Computed values

SrIrIn₂Ga₂ (space group Pmma, orthorhombic)
functional: DFT-r2SCAN
plasma frequency: 3.34 eV
rms Fermi velocity: 6.39 ×10⁵ m/s
resistivity times mean free path: 30.2 ×10⁻¹⁶ Ω m²
lowest plasma frequency: 2.76 eV
highest plasma frequency: 4.14 eV
resistivity times mean free path along best axis: 20.0 ×10⁻¹⁶ Ω m²

Zr₆Fe₂Pd (space group Immm, orthorhombic)
functional: DFT-r2SCAN
plasma frequency: 1.91 eV
rms Fermi velocity: 1.76 ×10⁵ m/s
resistivity times mean free path: 25.7 ×10⁻¹⁶ Ω m²
lowest plasma frequency: 1.76 eV
highest plasma frequency: 2.13 eV
resistivity times mean free path along best axis: 21.0 ×10⁻¹⁶ Ω m²